compound & symmetry & case & functional & remark & result \\
\hline
beta-gallium sesquioxide & C2/m & Ca at the Ga position next to a Ga monovacancy, on Ga bonded to 4 O at 1.84 Å on average and Ga bonded to 6 O at 2.00 Å on average, magnetization 2 μB per cell at charge 0 and 1 μB per cell at charge -1 & HSE06 + one-dimensional multiphonon theory & the same atoms are lower as another defect; the host also self-traps holes; from an extrapolated curve; near or past the s-wave limit, so it only shows fast capture; depends on where the coupling is taken; such values missed their lab check badly, and real capture can be far faster & direct multiphonon capture cross-section at 300 K (hole capture at charge -1) 2.9e-14 cm²; direct multiphonon capture cross-section at 150 K (hole capture at charge -1) 3.6e-14 cm²; direct multiphonon capture cross-section at 450 K (hole capture at charge -1) 3e-14 cm²; direct multiphonon capture coefficient at 300 K (hole capture at charge -1) 1.7e-07 cm³/s; activation energy of the capture cross-section near 300 K (hole capture at charge -1) 0.00 eV \\
wurtzite GaN & P63mc & P on N's site next to a vacancy of Ga, net spin 1 μB at charge -2 and 0 μB at charge -3 & r²SCAN + one-dimensional multiphonon theory with HSE06 coupling & the same atoms are lower as another defect; one charge would lose its carrier to a band; such values missed their lab check badly, and real capture can be far faster & direct multiphonon capture cross-section at 300 K (electron capture at charge -2) 1.6e-22 cm² \\